Task: estimate the LAK on r²SCAN geometries result for an O atom (neighbours Zn at 1.90 Å (which has 4 O), Zn at 1.94 Å (4 O), Zn at 1.98 Å (4 O), In at 2.12 Å (4 O); 2.99 Å from the defect) at an O vacancy (charge +1; the missing O was bonded to 3 In; nearest metals In at 1.9 Å, In at 2.0 Å, In at 2.2 Å, Zn at 3.1 Å and In at 3.2 Å) in glassy InGaZnO4 (remark: not checked against measurements; a learned potential made the glass; it may ionize in a larger cell; this form is never the stable one in HSE06).
Answer: ¹⁷O isotropic hyperfine coupling constant -70.4 MHz, ¹⁷O HFC tensor principal value of least magnitude -57.7 MHz, ¹⁷O hyperfine principal value (intermediate in magnitude) -57.9 MHz and principal ¹⁷O HFCC (largest in magnitude) -95.7 MHz

Q: What does DFT-r2SCAN give for an O atom (neighbours Ga at 1.88 Å (which has 4 O), Ga at 1.89 Å (3 O), Ga at 1.92 Å (4 O); 3.13 Å from the defect) at an O vacancy (charge +1; the missing O was bonded to 3 Ga; nearest metals Ga at 1.8 Å, Ga at 1.8 Å, Ga at 2.6 Å, Ga at 3.5 Å and Ga at 3.5 Å) in amorphous Ga-Zn oxide (Ga:Zn = 2:1) (remark: not checked against measurements; a learned potential made the glass; this form is never the stable one in HSE06)?
A: The ¹⁷O isotropic hyperfine coupling constant is -58.2 MHz, the ¹⁷O HFC tensor principal value of least magnitude is -46.1 MHz, the ¹⁷O hyperfine principal value (intermediate in magnitude) is -46.6 MHz and the principal ¹⁷O HFCC (largest in magnitude) is -81.9 MHz.

Task: estimate the HSE06 on r²SCAN geometries result for an O atom (neighbours Zn at 1.96 Å (which has 4 O), Zn at 1.97 Å (4 O), Zn at 2.03 Å (3 O), Zn at 2.07 Å (4 O); 5.45 Å from the defect) at an O vacancy holding one H (charge 0; as H on metal; the missing O was bonded to 1 Ga and 2 Zn; nearest metals Ga at 1.6 Å, Zn at 2.1 Å, Zn at 2.9 Å, Zn at 3.1 Å and Zn at 3.5 Å) in amorphous Ga-Zn-O with Ga:Zn = 1:5 (remark: not checked against measurements; a learned potential made the glass; this form is never the stable one in HSE06).
Answer: ¹⁷O isotropic hyperfine coupling constant -51.4 MHz, ¹⁷O HFC tensor principal value of least magnitude -43.0 MHz, ¹⁷O hyperfine principal value (intermediate in magnitude) -43.4 MHz and principal ¹⁷O HFCC (largest in magnitude) -67.8 MHz

Q: What does LAK on r²SCAN geometries give for an O atom (neighbours Ga at 1.96 Å (which has 5 O), Ga at 1.97 Å (5 O), In at 2.21 Å (4 O), In at 2.28 Å (6 O); 3.82 Å from the defect) at an O vacancy holding one H (charge 0; as H on metal; the missing O was bonded to 1 In, 1 Ga and 1 Zn; nearest metals Ga at 1.9 Å, In at 2.0 Å, Zn at 2.3 Å, In at 2.8 Å and Ga at 3.0 Å) in amorphous In-Ga-Zn-O (In:Ga:Zn = 3:2:1) (remark: not checked against measurements; a learned potential made the glass; it may ionize in a larger cell; this form is never the stable one in HSE06)?
A: The ¹⁷O isotropic hyperfine coupling constant is -67.7 MHz, the ¹⁷O HFC tensor principal value of least magnitude is -57.5 MHz, the ¹⁷O hyperfine principal value (intermediate in magnitude) is -57.7 MHz and the principal ¹⁷O HFCC (largest in magnitude) is -87.9 MHz.